First-principles data

formula; symmetry; system; functional; WF [eV]
L12 hafnium trialuminide; -; (111)-oriented surface, 16.4 Å film; DFT-PBEsol; 4.4
TaNiSi; #216; (110)-oriented surface, 4.0 Å film; WC; 4.3